DFT results

Formula & Case & Theory & Remark & Solution energy (taking up rock-salt MgO and giving off monoclinic HfO2) [eV per Mg] & Absolute value of the change in the vacuum potential jump on dopant incorporation [eV] \\
\hline
t-HfO$_2$ (101) slab in vacuum (P42/nmc, 6 cation layers) & hkl for a 3.6 × 3.6 × 5.2 Å cell, bare, 1 × (Hf → Mg) and 1 V_O per 45 Å² cell, dopants mid-slab & LDA on r2SCAN+rVV10 geometries & not checked against measurements; includes the doped film's leaving its phase & 0.336 & 0.13 \\